DFT results

Crystal	Case	Functional	Remark	Result
Hf(NH₂)Br₃*-to-Hf(HBr)(NH)Br₂* step over the Hf/N-terminated HfN(100) facet	-	optB88-vdW//rev-vdW-DF2	the same calculation in rev-vdW-DF2 missed its lab check	activation barrier from the adsorbed reactant 3.07 eV
the reaction Ru(C6H6)(chd)* → Ru(chd)* + C6H6* on Ru(10-15) precovered with 5.9 NH per nm²	1.69 nm² cell, chd: 1,3-cyclohexadiene	rev-vdW-DF2	this method missed its lab check on clean surfaces' barriers; the layer rearranges into a higher form than its reference, and a lower one may exist; the search may have missed a lower arrangement of the layer	activation barrier from the adsorbed reactant 0.50 eV; energy of the transition state relative to the gas-phase reactant -1.59 eV
CH₃OH* → CH₃* + OH* on Ir(111) precovered with 7.8 Cl atoms/nm²	1.03 nm² cell	optB88-vdW//rev-vdW-DF2	the same calculation in rev-vdW-DF2 missed its lab check on clean surfaces' barriers; the layer rearranges into a higher form than its reference, and a lower one may exist; the search may have missed a lower arrangement of the layer; a lower path, on which other bonds change too, may exist	activation barrier from the adsorbed reactant 2.66 eV; reverse activation barrier from the separately adsorbed products 2.03 eV
reaction Ru(chd)(CO)3* → Ru(CO)3* + chd* on Al-terminated RuAl(100) precovered with 1.2 chd per nm²	1.61 nm² cell, chd: 1,3-cyclohexadiene	optB88-vdW//rev-vdW-DF2	the same calculation in rev-vdW-DF2 missed its lab check on clean surfaces' barriers; a lower path may have been missed; DFT didn't follow the whole path	activation barrier from the adsorbed reactant 0.60 eV
reaction Al(CH3CH(CH2)CH3)3* → Al(CH3CH(CH2)CH3)2* + CH3CH(CH2)CH3* on Al/Sc-terminated Al3Sc(111) precovered with 2.0 Me-amd per nm²	2.03 nm² cell, Me-amd: N,N'-dimethylacetamidinate	optB88-vdW//rev-vdW-DF2	the same calculation in rev-vdW-DF2 missed its lab check on clean surfaces' barriers; the layer rearranges into a higher form than its reference, and a lower one may exist	activation barrier from the adsorbed reactant 0.50 eV; energy of the transition state relative to the gas-phase reactant -0.54 eV; energy of the transition state less that on the clean surface, both relative to the gas 0.85 eV
the reaction Al(CH3)F* → Al(CH3)* + F* on Rh(100)	-	rev-vdW-DF2	this method missed its lab check	activation barrier from the adsorbed reactant 1.05 eV
dissociation of adsorbed SiH₃CH₃ into adsorbed SiH₂CH₃ and H on Br-covered, Si-terminated tetragonal WSi₂(112) (6.4 Br nm⁻²)	1.24 nm² cell	RPBE//rev-vdW-DF2	the surface itself rearranges; the layer has a lower arrangement that the search missed; the reactant is unbound in this method, so this means little	activation barrier from the adsorbed reactant 1.66 eV
CH₃NCH₂(a) → CH₃NCH(a) + H(a) on the Si-terminated (110) face of Mo₅Si₃	-	rev-vdW-DF2	this method missed its lab check; the barrier may be too low, as DFT didn't follow the whole path	activation barrier from the adsorbed reactant 1.14 eV; energy of the transition state relative to the gas-phase reactant -1.15 eV
reaction Ni(CH2CHCH2)(Cp)* → Ni(CH2CHCH2)* + (Cp)* on Si-terminated NiSi2(111) precovered with 5.2 I per nm²	1.15 nm² cell	optB88-vdW//rev-vdW-DF2	the same calculation in rev-vdW-DF2 missed its lab check on clean surfaces' barriers; DFT didn't follow the whole path	activation barrier from the adsorbed reactant 0.97 eV
reaction AlH(CH₃)₂* → Al(CH₃)₂* + H* on Al-terminated Al₃Ti(110) precovered with 3.6 CH₃CH(CH₃)O per nm²	1.4 nm² cell	RPBE//rev-vdW-DF2	the layer rearranges into a higher form than its reference, and a lower one may exist; an adsorbed state may be short-lived; the barrier may be too low, as DFT didn't follow the whole path; the reactant is unbound in this method, so this means little	activation barrier from the adsorbed reactant 1.15 eV
CNH₂* → CNH* + H* step on a η2-CuAl(001) slab with Al/Cu termination, Miller indices referred to axes b < c < a	-	r2SCAN+rVV10//rev-vdW-DF2	the same calculation in rev-vdW-DF2 missed its lab check	activation barrier from the adsorbed reactant 1.36 eV
surface dissociation of AlH₂(dmap)* into AlH₂* and dmap* on Al-terminated Ni₂Al₃(101̄1)	dmap: 1-dimethylamino-2-propoxide	optB88-vdW//rev-vdW-DF2	the same calculation in rev-vdW-DF2 missed its lab check; the surface itself rearranges; the barrier may be too low, as DFT didn't follow the whole path; DFT didn't follow the whole path	activation barrier from the adsorbed reactant 1.43 eV; energy of the transition state relative to the gas-phase reactant -1.11 eV
decomposition of surface-bound CH₃OH to surface-bound CH₂OH and H on Mo(110) with 7.1 coadsorbed CO per nm²	1.12 nm² cell	RPBE//rev-vdW-DF2	-	activation barrier from the adsorbed reactant 1.03 eV; reverse activation barrier from the separately adsorbed products 0.67 eV; energy of the transition state less that on the clean surface, both relative to the gas 0.05 eV
reaction cod* → cyclo[CH2CH2CHCHCH2CHCHCH]* + H* on Al/Cu-terminated θ-CuAl2(101)	cod: 1,5-cyclooctadiene	optB88-vdW//rev-vdW-DF2	the same calculation in rev-vdW-DF2 missed its lab check	activation barrier from the adsorbed reactant 0.93 eV; energy of the transition state relative to the gas-phase reactant 0.16 eV
reaction Ni(CH2CHCH2)(Cp)* → Ni(cyclo[CCHCHCHCH])(CH2CHCH2)* + H* on Ni/Si-terminated NiSi(111) precovered with 2.6 N(CH3)2 per nm²	1.16 nm² cell	rev-vdW-DF2	this method missed its lab check on clean surfaces' barriers; the layer rearranges into a higher form than its reference, and a lower one may exist; the barrier may be too high, as the path starts above the reactants' lowest state	activation barrier from the adsorbed reactant 1.10 eV
dissociation of adsorbed SiClF₃ into adsorbed SiF₃ and adsorbed Cl on the Si-terminated (021) surface of ZrSi₂ (c < a < b setting)	-	rev-vdW-DF2	this method missed its lab check; DFT didn't follow the whole path	activation barrier from the adsorbed reactant 0.54 eV; energy of the transition state relative to the gas-phase reactant 0.30 eV
chlorine loss from adsorbed SiCl₃CH₃ (SiCl₃CH₃* → SiCl₂CH₃* + Cl*) on the Mo/Si-terminated (110) slab of tetragonal MoSi₂	-	optB88-vdW//rev-vdW-DF2	the same calculation in rev-vdW-DF2 missed its lab check; the saddle has no imaginary mode on a rigid slab	activation barrier from the adsorbed reactant 0.47 eV; energy of the transition state relative to the gas-phase reactant -1.26 eV
reaction Al(MeCp)Cl2* → Al(MeCp)Cl* + Cl* on Al-terminated D023-ZrAl3(110)	-	rev-vdW-DF2	this method missed its lab check	activation barrier from the adsorbed reactant 0.07 eV; energy of the transition state relative to the gas-phase reactant -2.32 eV
reaction Si3H8* → SiH3SiH2SiH2* + H* on Si-terminated IrSi(011) (axes b < a < c) precovered with 4.4 PF3 per nm²	1.57 nm² cell	rev-vdW-DF2	this method missed its lab check on clean surfaces' barriers	activation barrier from the adsorbed reactant 0.97 eV; reverse activation barrier from the separately adsorbed products 1.72 eV; energy of the transition state relative to the gas-phase reactant 0.58 eV
elementary step SiF₂(CH₃)₂* + * → SiF(CH₃)₂* + F* on Pt(111)	-	RPBE//rev-vdW-DF2	the reactant is unbound in this method, so this means little	activation barrier from the adsorbed reactant 1.62 eV
decomposition of SiH₄* to SiH₃* + H* over silicon-terminated TaSi₂(101̄2) with preadsorbed chlorine (9.2 atoms/nm²)	1.53 nm² cell	optB88-vdW//rev-vdW-DF2	the same calculation in rev-vdW-DF2 missed its lab check on clean surfaces' barriers; the surface itself rearranges; an adsorbed state may be short-lived; the layer has a lower arrangement that the search missed; the layer rearranges into a higher form than its reference, and a lower one may exist; may include a further rebuilding of the surface; the layer is metastable	activation barrier from the adsorbed reactant 1.25 eV
reaction Ti(CH3CH(CH2)O)(CH3CH(CH3)O)3* → Ti(CH3CH(CH3)O)3* + CH3CH(CH2)O* on Si/Ti-terminated C54-TiSi2(131) (axes a < b < c)	-	RPBE//rev-vdW-DF2	the saddle has no imaginary mode on a rigid slab	activation barrier from the adsorbed reactant 0.25 eV
the reaction SiH3N(CH3)2* → N(CH3)2* + SiH3* on Ru/Si-terminated CsCl-type RuSi(110) precovered with 2.1 tmm per nm²	0.97 nm² cell, tmm: trimethylenemethane	RPBE//rev-vdW-DF2	an adsorbed state may be short-lived; it may split as it lands; the layer rearranges into a higher form than its reference, and a lower one may exist; only an estimate, as no saddle converged	activation barrier from the adsorbed reactant 2.06 eV
reaction TaH2(NH2)Cp2* → TaH2Cp2* + NH2* on N-terminated ε-TaN(10-11)	-	RPBE//rev-vdW-DF2	the barrier may be too low, as DFT didn't follow the whole path	activation barrier from the adsorbed reactant 0.57 eV